Compound & Symmetry & System & Functional & Remark & Result \\
\hline
As3 Ga2 In4 Sb3 & P-4m2, #115 & - & GGA-PBEsol & - & elastic constant C44 31.55 GPa; Poisson's ratio (Hill average) 0.294; Vickers hardness (empirical estimate) 3.690 GPa; longitudinal speed of sound in a polycrystal 3.868 km/s; transverse speed of sound in a polycrystal 2.090 km/s; elastic Debye temperature 225.0 K \\
trirutile Ta2VO6 & - & - & GGA-PBEsol & not the ground state & elastic constant C44 86.74 GPa; largest spin moment on one atom 1.940 μB; Poisson's ratio (Hill average) 0.309; longitudinal speed of sound in a polycrystal 6.305 km/s; transverse speed of sound in a polycrystal 3.317 km/s; elastic Debye temperature 491.9 K \\
Ca1 I1 P1 Zr1 & R3m, #160 & - & MACE-MPA-0 (machine-learned potential) & - & elastic constant C44 23.02 GPa; Poisson's ratio (Hill average) 0.256; longitudinal speed of sound in a polycrystal 3.998 km/s; transverse speed of sound in a polycrystal 2.290 km/s; elastic Debye temperature 258.4 K \\
Cd3 Mg1 Se3 Te1 & R3m, #160 & - & MACE-MPA-0 (machine-learned potential) & - & elastic constant C44 11.83 GPa; Poisson's ratio (Hill average) 0.340; longitudinal speed of sound in a polycrystal 3.422 km/s; transverse speed of sound in a polycrystal 1.686 km/s; elastic Debye temperature 179.3 K \\
Cd3 Zr1 & Pm-3m, #221 & - & GGA-PBEsol & - & elastic constant C44 58.35 GPa; Poisson's ratio (Hill average) 0.323; longitudinal speed of sound in a polycrystal 4.000 km/s; transverse speed of sound in a polycrystal 2.044 km/s; elastic Debye temperature 249.0 K \\
Ga1 In3 N4 & I-42m, #121 & - & PET-OMat-S+D3(BJ) (machine-learned potential) & - & elastic constant C44 92.52 GPa; Poisson's ratio (Hill average) 0.293; Vickers hardness (empirical estimate) 9.872 GPa; longitudinal speed of sound in a polycrystal 5.778 km/s; transverse speed of sound in a polycrystal 3.125 km/s; elastic Debye temperature 425.0 K \\
In5 Ti1 Zr4 & P4/mmm, #123 & - & SevenNet-0 (machine-learned potential) & - & elastic constant C44 44.41 GPa; Poisson's ratio (Hill average) 0.398; longitudinal speed of sound in a polycrystal 4.002 km/s; transverse speed of sound in a polycrystal 1.647 km/s; elastic Debye temperature 199.2 K \\
TaTi5Fe2 & P-4m2 & - & EAM (force field) & doubtful: the cell is unstable against strain in DFT & elastic constant C44 21.84 GPa; Poisson's ratio (Hill average) 0.354; longitudinal speed of sound in a polycrystal 5.343 km/s; transverse speed of sound in a polycrystal 2.537 km/s; elastic Debye temperature 335.1 K \\
Cd1 Mg1 S2 & P-4m2, #115 & - & MACE-MPA-0 (machine-learned potential) & - & elastic constant C44 26.33 GPa; Poisson's ratio (Hill average) 0.361; longitudinal speed of sound in a polycrystal 4.717 km/s; transverse speed of sound in a polycrystal 2.202 km/s; elastic Debye temperature 253.5 K \\
Ag2 Ta5 V1 & P-4m2, #115 & - & MACE-MPA-0 (machine-learned potential) & - & elastic constant C44 42.27 GPa; Poisson's ratio (Hill average) 0.353; longitudinal speed of sound in a polycrystal 3.904 km/s; transverse speed of sound in a polycrystal 1.860 km/s; elastic Debye temperature 240.8 K \\
Mg1 Te1 & I4/m, #87 & - & SevenNet-l3i5 (machine-learned potential) & - & elastic constant C44 5.80 GPa; Poisson's ratio (Hill average) 0.365; longitudinal speed of sound in a polycrystal 3.351 km/s; transverse speed of sound in a polycrystal 1.546 km/s; elastic Debye temperature 163.1 K \\
MgZn4S4Te & I-4m2 & - & MACE-MPA-0 (machine-learned potential) & - & elastic constant C44 29.73 GPa; Poisson's ratio (Hill average) 0.328; longitudinal speed of sound in a polycrystal 4.688 km/s; transverse speed of sound in a polycrystal 2.374 km/s; elastic Debye temperature 280.8 K \\
SrMnWO6 & P312 & - & r²SCAN & - & elastic constant C44 42.59 GPa; largest spin moment on one atom 2.831 μB; Poisson's ratio (Hill average) 0.304; longitudinal speed of sound in a polycrystal 5.495 km/s; transverse speed of sound in a polycrystal 2.916 km/s; elastic Debye temperature 408.8 K \\
Ca2Cu3As & R-3m & - & PET-OMat-S (machine-learned potential) & - & elastic constant C44 27.19 GPa; Poisson's ratio (Hill average) 0.301; longitudinal speed of sound in a polycrystal 4.288 km/s; transverse speed of sound in a polycrystal 2.286 km/s; elastic Debye temperature 289.7 K \\
Be1 Hg4 Mg1 Se6 & P3m1, #156 & - & SevenNet-0 (machine-learned potential) & - & elastic constant C44 10.25 GPa; Poisson's ratio (Hill average) 0.384; longitudinal speed of sound in a polycrystal 3.069 km/s; transverse speed of sound in a polycrystal 1.333 km/s; elastic Debye temperature 148.1 K \\
BaLuTe2H & P4/mmm & on the lattice of BaLuTe2F & PET-MAD-S 1.6 (machine-learned potential) & - & elastic constant C44 19.93 GPa; Poisson's ratio (Hill average) 0.211; longitudinal speed of sound in a polycrystal 3.511 km/s; transverse speed of sound in a polycrystal 2.125 km/s; elastic Debye temperature 223.9 K \\
Ag3 Ca3 P2 Sb1 & P-6, #174 & - & GGA-PBEsol & - & elastic constant C44 43.62 GPa; Poisson's ratio (Hill average) 0.257; longitudinal speed of sound in a polycrystal 4.707 km/s; transverse speed of sound in a polycrystal 2.692 km/s; elastic Debye temperature 324.2 K \\
Co1 Rh4 & I4/m, #87 & - & SevenNet-0 (machine-learned potential) & - & elastic constant C44 105.7 GPa; Poisson's ratio (Hill average) 0.377; longitudinal speed of sound in a polycrystal 5.425 km/s; transverse speed of sound in a polycrystal 2.412 km/s; elastic Debye temperature 339.1 K \\
C1 Ge8 Si1 & R3m, #160 & - & MACE-MPA-0 (machine-learned potential) & - & elastic constant C44 30.86 GPa; Poisson's ratio (Hill average) 0.282; Vickers hardness (empirical estimate) 5.287 GPa; longitudinal speed of sound in a polycrystal 4.816 km/s; transverse speed of sound in a polycrystal 2.655 km/s; elastic Debye temperature 320.5 K \\
CaMgIn2Al & I-4m2 & - & MACE-MPA-0 (machine-learned potential) & - & elastic constant C44 17.48 GPa; Poisson's ratio (Hill average) 0.335; longitudinal speed of sound in a polycrystal 3.883 km/s; transverse speed of sound in a polycrystal 1.933 km/s; elastic Debye temperature 218.6 K \\
Ag2 Al1 Cu1 Te4 & I-4, #82 & - & PET-MAD-S 1.6 (machine-learned potential) & - & elastic constant C44 12.33 GPa; Poisson's ratio (Hill average) 0.415; longitudinal speed of sound in a polycrystal 3.220 km/s; transverse speed of sound in a polycrystal 1.228 km/s; elastic Debye temperature 134.7 K \\
CoPtAl6 & R3m & - & EAM (force field) & doubtful: it relaxed to a cell whose proportions differ from the given one's by over 8% & elastic constant C44 30.50 GPa; Poisson's ratio (Hill average) 0.309; longitudinal speed of sound in a polycrystal 4.669 km/s; transverse speed of sound in a polycrystal 2.454 km/s; elastic Debye temperature 327.3 K \\
Ba1 O6 Rh2 & P-31m, #162 & - & SevenNet-0 (machine-learned potential) & - & elastic constant C44 25.16 GPa; Poisson's ratio (Hill average) 0.387; longitudinal speed of sound in a polycrystal 4.573 km/s; transverse speed of sound in a polycrystal 1.962 km/s; elastic Debye temperature 265.2 K \\
Ag1 Al3 Mn2 & P4/mmm, #123 & - & PET-OMat-S (machine-learned potential) & - & elastic constant C44 62.55 GPa; Poisson's ratio (Hill average) 0.276; longitudinal speed of sound in a polycrystal 5.921 km/s; transverse speed of sound in a polycrystal 3.294 km/s; elastic Debye temperature 449.9 K \\